DFT results

- Ba<sub>5</sub>Ca(010) slab in Amm2, No. 38, 8.5 Å thick film: DFT-PBEsol (remark: doubtful: the cells may differ in a second way, such as a distortion that only some of them made, so their differences needn't come from the stated change) surface energy 0.40 J/m2
- Tl<sub>2</sub>Cu<sub>2</sub>SnSe<sub>4</sub>(110) slab in Fmm2, No. 42, 16.0 Å thick film: SOGGA (remark: doubtful: it includes the strain energy of another functional's geometry) surface energy 0.21 J/m2
- In<sub>2</sub>CoNiSb<sub>2</sub>(11-20) slab in R3m, No. 160, 4.3 Å thick film: HSE12 (remark: doubtful: it includes the strain energy of another functional's geometry) surface energy 0.87 J/m2
- Ti<sub>4</sub>GaC<sub>2</sub>As(11-20) slab in P-6m2, No. 187, 7.7 Å thick film: SevenNet-0 (machine-learned potential) surface energy 1.92 J/m2
- Cu8Al in I4/mmm, (110) surface, 10.8 Å film: PET-OMat-S (machine-learned potential) surface energy 1.58 J/m2
- Mg4YCu2 in R-3m, (10-11) surface, 4.1 Å film: DFT-PBEsol surface energy 1.05 J/m2
- WCo<sub>5</sub>Al<sub>4</sub>(101) slab in P4/mmm, No. 123, 10.9 Å thick film: DFT-r2SCAN surface energy 3.15 J/m2
- CrGe(10-10) slab in P6/mmm, No. 191, 18.6 Å thick film: DFT-PBEsol surface energy 2.05 J/m2